First-principles data

compound	space group	case	functional	remark	result
a-InZnO (In:Zn = 5:1)	-	Zn atom (bonded to 4 O; 3.99 Å from the defect) at an O vacancy holding one H (charge +1; as H on metal; the missing O was bonded to 3 In; nearest metals In at 2.0 Å, In at 2.3 Å, In at 2.3 Å, Zn at 3.0 Å and In at 3.4 Å)	r2SCAN	such values missed their lab check; a learned potential made the glass	quadrupole coupling C_Q of ⁶⁷Zn 21.9 MHz; field-gradient asymmetry η 0.72
monoclinic HfO₂	P2₁/c	zirconium–copper defect pair (Zr_Hf–Cuᵢ), charge +2, spin 1/2, about C1 symmetry, nucleus: Cu with 4 O at 1.90 to 1.91 Å and 2 Hf at 2.55 Å, part of the defect and with the most spin	HSE06	not checked against measurements	quadrupole coupling eQVzz/h of ⁶³Cu 17.4 MHz; field-gradient asymmetry η 0.08
the reaction Mo((CH3)3CN)2(N(CH3)2)2* + H* → Mo((CH3)3CN)2(N(CH3)2)* + HN(CH3)2* on Si-terminated hexagonal MoSi2(10-11)	-	-	RPBE//rev-vdW-DF2	a much lower path may exist; only an estimate, as no saddle converged	activation barrier from the separately adsorbed reactants 2.27 eV
the gas-phase dissociative electron attachment e⁻ + S(OH)(OtBu) → S(OtBu)⁻ + OH	-	-	r2SCAN-D4//ωB97X-D3(BJ)	not checked against measurements	thermochemical threshold energy at 0 K 1.49 eV
bare GaN(10-10)	-	ordered monolayer of the carboxylic acid C13H23F3O2 (R-COOH → RCOO* + H*, R = 12,12,12-trifluorododecyl, H* on a surface anion), 4.06 molecules per nm², 2 per cell	optB88-vdW on rev-vdW-DF2 geometries	this kind of calculation missed its lab check; such changes were mostly too negative	change in work function on coating (the step in the vacuum level, with no band bending) 0.23 eV
zinc-blende GaP	F4̄3m	nitrogen–oxygen defect pair (N_P–O_P), charge 0, Cs symmetry, local vibrational mode: the 3rd highest of 5	r2SCAN	-	harmonic wavenumber 457 cm-1; harmonic wavenumber (64-site cell, one k-point) 460 cm-1; harmonic wavenumber (¹⁵N in place of ¹⁴N at the defect's N) 444 cm-1
silicon-rich hydrogenated amorphous silicon nitride (SiN:H) with 13% H (modelled as Si52N56H16)	-	reaction Si-Si + HCl → Si-Cl + H-Si of one molecule with one Si-Si bond, at one 2.6 Å bond picked for a low product, with the attacked Si bonded to 2 N and 2 Si, and the leaving Si to 1 N and 3 Si at angles of 109°, 112° and 126° to the bond	PBE0-D3(BJ) on r2SCAN+rVV10 geometries	the glass is a bond-switching model	theoretical gap of the cell at Γ (before the molecule comes) 4.08 eV
B4 ZnO	-	substitutional sulfur impurity at the oxygen site, net spin 0 μB at charge +2 and 1 μB at charge +1	HISS	one charge is never the lowest (negative U); one vibration describes it poorly; from an extrapolated curve; such barriers missed their lab check, and real ones can be far lower	classical capture barrier from the configuration-coordinate curves (electron capture at charge +2) 0.07 eV; Marcus capture barrier (electron capture at charge +2) 0.00 eV; Marcus capture barrier (hole capture at charge +1) 0.37 eV